Simulation summary

Rb2CsNbO4 in Ama2, No. 40
functional: MACE-MPA-0 (machine-learned potential)
mean atomic volume: 26.0 Å3/atom

Ta3SBr7 in Cm, No. 8, uniaxial strain ∥ [010]: -3%
functional: rev-vdW-DF2
median of the energy distribution of optical transitions: 4.316 eV
strain energy Es: 7.623 meV per atom
σ (uniaxial, tension positive): -3.267 GPa

zinc-blende indium mononitride, +4.5% [110]/[001] shear strain
functional: HSE06
computed energy band gap: 0.43 eV
expt.: unstrained InN (zincblende, F-43m): band gap = 0.61 eV (direct)

TiTaWCo in F-43m, No. 216
functional: MACE-MPA-0 (machine-learned potential)
compression modulus: 216 GPa

TiZrVS6 in P3m1, No. 156, in the HfZrVS6 lattice
functional: r²SCAN+rVV10
highest spin moment of any atom: 1.342 μB

caesium hexafluoroosmate(V) in R-3m, No. 166, [1-100] axis strained by +1%, remaining dimensions unchanged
functional: PBEsol
highest spin moment of any atom: 2.074 μB

Nb2MoNi in Fm-3m
functional: PET-OMat-S (machine-learned potential)
min. optical phonon freq. at Γ (imag. as negative): 155.4 cm⁻¹

Cu2CdGeSeS3 in P1, No. 1
functional: LDA
remark: doubtful: it includes the strain energy of another functional's geometry
formation energy from the elements: -0.44 eV per atom

WPt2Co in Cmcm, No. 63, in the WRh2Co lattice
functional: PBEsol
net magnetization: 0.08 μB per atom

MgRuCuZn in Pmmm, No. 47
functional: PBEsol
DOS within ~0.2 eV of EF: 0.436 states/eV per atom
⟨vF⟩: 4.285 10⁵ m/s

Mn7Ge in Fm-3m, No. 225
functional: PET-OMat-S (machine-learned potential)
remark: without LO-TO splitting
highest-frequency Γ mode without LO–TO splitting: 287 cm⁻¹

Hg2ZnTe3 in Immm, No. 71
functional: AM05
remark: doubtful: it includes the strain energy of another functional's geometry
formation energy from the elements: -0.07 eV per atom